DFT results

Q: What does HSE06 + transition-state theory with a kT/h prefactor give for a Si dangling bond (backed by two Si and one Ge) near the interface of SiO2 on Si0.75Ge0.25(110) strained to Si (0.8 Å into the Si0.75Ge0.25 from interface 2, total charge 0, reaction: Si• + H2O → Si-OH + H) (remark: one path at one site in one model; the bonds that change differ from those named; the released atom ends up bonded, not free; an end point may not be fully relaxed; not checked against measurements)?
A: The log10(k_reverse [s⁻¹]) at 125 °C, incl. ZPE is 8.5 and the log10(k_reverse [s⁻¹]) at 400 °C, incl. ZPE is 10.5.